- trigonal In3Ga5TeSe7 (P3m1, #156), neutral point defect V(In) (site 3 of 3), pure-element reservoirs, 48-atom supercell: rVV10 formation energy 2.02 eV
- monoclinic HfZrS2Se2 (P2/m, #10): rVV10 calculated maximum gap around the Fermi energy 0.415 eV, calculated energy of the lowest unoccupied state relative to the highest occupied state 0.415 eV
- Hf5ZrRu6 (Cmmm), (010) surface, 20.5 Å film: optB88-vdW work function Φ 4.68 eV
- HfGe (Fm-3m): MS2 DOS near E_F (about ±0.4 eV) 0.278 states/eV per atom
- rhombohedral GeAs2Te4 (R-3m, #166), point defect Rh(Te) (3-fold site), 1 of 16 replaced: r2SCAN+rVV10 (remark: doubtful) ΔE_sub -0.18 eV
- monoclinic SnTaO3 (C2, #5), (100)-oriented surface, film thickness 5.2 Å: HSE12 electron affinity 4.04 eV
- rhombohedral Mg3ZrCu4 (R-3m, #166): DFT (PBEsol) bulk modulus B_0 89 GPa
- trigonal Ca2Pd (P31m, #157): DFT (PBEsol) DOS near E_F (about ±0.4 eV) 0.464 states/eV per atom
- tetragonal SrAuAs (I41md, #109), (110)-oriented surface, film thickness 12.4 Å: BEEF-vdW IP 3.95 eV
- rhombohedral GeSb2Te4 (R3m, #160), point defect Mg(Ge), 14.3% Mg-doped: LAK calculated maximum gap around the Fermi energy 0.277 eV, calculated energy of the lowest unoccupied state relative to the highest occupied state 0.277 eV
- monoclinic ordered In0.6Al0.4P (C2/m, #12): DFT (PBEsol) DOS near E_F (about ±0.2 eV) 0.445 states/eV per atom
- hexagonal ZrMoN2 (P-6m2, #187), point defect P(N) (next to 3 Mo and 2 Zr), 1 of 16 replaced: r2SCAN meta-GGA DOS near E_F (about ±0.4 eV) 0.415 states/eV per atom
- BaGaAlTe4, (100) surface slab, roughly 8 angstroms thick, using the ordered phase's crystallographic axes, outermost tellurium atoms replaced by selenium: HSE06 hybrid DFT calculated electronic band gap 2.80 eV
- Sb3AsS6, point defect Te(S) (site 4 of 6) in a sheet, 1 of 18 replaced: HSE06 hybrid DFT (remark: doubtful: the cell isn't fully relaxed) IP 6.13 eV
- trigonal Ba6GaSb2 (P31m, #157), neutral point defect O(i), 27-atom host supercell: r2SCAN meta-GGA DOS near E_F (about ±0.4 eV) 0.665 states/eV per atom
- trigonal ordered Sn0.8Ge0.2Se2 (P-3m1, #164), point defect Pb(Sn) (site 2 of 2), 1 of 12 replaced: B3LYP+SOC calculated maximum gap around the Fermi energy 0.986 eV, calculated energy of the lowest unoccupied state relative to the highest occupied state 0.986 eV
- tetragonal YZr2N3 (I4/mmm, #139), (001)-oriented surface, film thickness 13.9 Å: TM calculated electronic band gap 0.00 eV
- Ba2Ca2SbBiS (I4mm): SevenNet-0 (machine-learned potential) arithmetic mean of the Voigt and Reuss shear moduli 13.69 GPa, E_Hill 35.55 GPa, second-order elastic constant C11 57.75 GPa, second-order elastic constant C12 18.34 GPa, second-order elastic constant C13 14.03 GPa, second-order elastic constant C33 56.86 GPa
- MgZn6O7 (Cm), neutral O vacancy (site 7 of 7), 28-atom cell: GW (G₀W₀@r2SCAN) calculated maximum gap around the Fermi energy 2.918 eV, calculated energy of the lowest unoccupied state relative to the highest occupied state 2.918 eV
- PtSnS (Pca21), (100) surface, 9.2 Å film: HSE12 electron affinity 4.30 eV
- monoclinic Ti4CuBi2 (C2/c, #15), neutral point defect Ti(Bi), pure-element reservoirs, 28-atom supercell: SOGGA (remark: doubtful: it includes the strain energy of another functional's geometry) formation energy 1.87 eV
- Ni6In2C (Fm-3m), (111) surface, 8.6 Å film: r2SCAN meta-GGA surface energy 1.44 J m⁻²
- tetragonal ZrNi2Si2 (I4/mmm, #139), point defect Sn(Ni), 1 of 10 replaced: MS1 (remark: doubtful: it includes the strain energy of another functional's geometry) ΔE_sub 3.04 eV
- tetragonal Ru4FeIr4 (I4/mmm, #139): HSE06 hybrid DFT DOS near E_F (about ±0.2 eV) 0.725 states/eV per atom, spin polarization around the Fermi energy -23.60 %, maximum local spin moment 3.417 μB